Calculated properties

Ba2CaAu (R3m), Rb substituting for Ba (12-fold site), 25% Rb / vdW-DF-C09 / density of states within about 0.4 eV of the Fermi level 0.777 states/eV per atom
RhPoAt (C2/m, #12), two-dimensional (2D) nanosheet, 3-layer slab / TASK / electron affinity 3.74 eV
BaAu$_3$Bi$_3$ (P6$_3$/m, #176), neutral barium-on-bismuth antisite, simulation box of 28 atoms / r2SCAN+D3(BJ)-ATM / density of states within about 0.4 eV of the Fermi level 0.365 states/eV per atom
BaAg$_2$GeS$_4$ (I222, #23), (001) surface plane, 15.9 Å thin film / HLE17 / computed smallest direct gap 1.983 eV
InPO4 (I41/amd), neutral O vacancy, 36-atom cell, from the pure elements / r²SCAN / formation energy 4.73 eV
Ti$_5$Ir$_6$Zn (Immm, #71), (001) surface plane, 18.5 Å thin film / HSE12s / work function 4.66 eV
Ge$_6$SiC (R3m, #160), (11-20) surface plane, 9.5 Å thin film / r²SCAN / ionization potential 4.75 eV
HfCu2Al (P63/mmc), (10-10) surface, 7.2 Å film / rev-vdW-DF2 / work function 4.22 eV
ordered Pt$_2$Ge$_{0.2}$Si$_{0.8}$ (C2/m, #12), copper substituting for platinum (next to 1 Ge, 6 Pt and 3 Si), 5% Cu substitution / HSE06 / density of states within about 0.4 eV of the Fermi level 0.193 states/eV per atom
Ti$_2$In$_2$N (R-3m, #166), neutral nitrogen interstitial, simulation box of 35 atoms / LDA / density of states within about 0.4 eV of the Fermi level 0.502 states/eV per atom
NbAuAl (P6$_3$/mmc, #194), neutral missing gold atom, simulation box of 36 atoms / vdW-DF-C09 / density of states within about 0.4 eV of the Fermi level 0.792 states/eV per atom
copper(I) tetracyanoborate (P-43m, #215), hafnium substituting for copper, 1 out of 4 / PBEsol+U / computed widest gap near the Fermi level 2.538 eV / computed gap between filled and empty levels 0.000 eV
Ca2PtNi3 (R-3m), Ti substituting for Ca, 1 in 8 / HSE06 (remark: doubtful: it includes the strain energy of another functional's geometry) / substitution energy 0.77 eV
Ta$_3$Mo$_3$CN$_3$ (P4mm, #99) / TM / density of states within about 0.4 eV of the Fermi level 0.402 states/eV per atom
In$_3$Se$_4$ (C2/m, #12), (110) surface plane, 7.6 Å thin film / HSE03 (remark: doubtful: it includes the strain energy of another functional's geometry) / surface energy 0.16 J/m²
MoCoRhCu (I-4m2, #119) / r²SCAN / bulk modulus 259 GPa